* B2CrO4 (C2/c): r2SCAN+U largest spin moment within a sphere 3.14 μB
* Rb2OsCl6 (I4/mmm): r2SCAN+rVV10 largest spin moment within a sphere 1.18 μB
* Cr2NiPd8 (C2/m): DFT-r2SCAN largest spin moment within a sphere 3.20 μB
* IrPd5V2 (Amm2): DFT-r2SCAN largest spin moment within a sphere 1.39 μB
* Hf4Mn3Rh (P2/m): DFT-r2SCAN largest spin moment within a sphere 3.39 μB
* CrGeOS (R3m): r2SCAN+rVV10 largest spin moment within a sphere 2.28 μB
* FeKN3Np (P-1): DFT-r2SCAN largest spin moment within a sphere 2.45 μB
* Ca2NbO6Pd (P21/m): DFT-r2SCAN largest spin moment within a sphere 0.53 μB, best other order less best altermagnet -40 meV per magnetic atom
* F4FeNi (Pnc2): r2SCAN+U largest spin moment within a sphere 3.46 μB, mean spin splitting in the top 1 eV of filled states 0.015 eV, mean spin splitting in the bottom 1 eV of empty states 0.017 eV, best other order less best altermagnet 3.9 meV per magnetic atom
* C3Cr2Nb2 (C2/m): DFT-r2SCAN largest spin moment within a sphere 1.20 μB
* FFeO4P (C2/c): r2SCAN+U largest spin moment within a sphere 3.86 μB, best other order less best altermagnet -82 meV per magnetic atom
* AcAg3F8 (Cm): DFT-r2SCAN largest spin moment within a sphere 0.42 μB
* CrHfRh14 (P4/mmm): DFT-r2SCAN largest spin moment within a sphere 2.85 μB
* Ti4V2Sn3C3 (C2/c): DFT-r2SCAN largest spin moment within a sphere 0.64 μB, best other order less best altermagnet -6.9 meV per magnetic atom
* FeIr5Rh2 (I4/mmm): DFT-r2SCAN largest spin moment within a sphere 3.20 μB
* Ta2Mn3Al (P63/mmc): DFT-r2SCAN largest spin moment within a sphere 2.56 μB
* FeMoN2 (P63/mmc): DFT-r2SCAN largest spin moment within a sphere 3.35 μB, mean spin splitting in the top 1 eV of filled states 0.034 eV, mean spin splitting in the bottom 1 eV of empty states 0.016 eV, largest spin polarisation of a current 0.0 %, best other order less best altermagnet 11 meV per magnetic atom
* RaFe2CmO5 (P4/mmm): r2SCAN+U largest spin moment within a sphere 6.52 μB
* CaCuF6Rb2 (P4/mmm): r2SCAN+U largest spin moment within a sphere 0.83 μB
* Pd2Te3V (P21/m): r2SCAN+rVV10 largest spin moment within a sphere 1.26 μB
* CaCrO3 (C2/c): r2SCAN+U largest spin moment within a sphere 1.62 μB, best other order less best altermagnet -39 meV per magnetic atom [experimental value: CaCrO3 (orthorhombic perovskite, Pnma): ordered moment 1.09 μB (for Cr)]
* MgO8Ti4 (F-43m): r2SCAN+U largest spin moment within a sphere 0.55 μB, mean spin splitting in the top 1 eV of filled states 0.007 eV, mean spin splitting in the bottom 1 eV of empty states 0.015 eV, best other order less best altermagnet 1.8 meV per magnetic atom
* ZrFeB4 (Cmmm): DFT-r2SCAN largest spin moment within a sphere 1.39 μB
* IrO6SbSr (P-31c): DFT-r2SCAN largest spin moment within a sphere 0.85 μB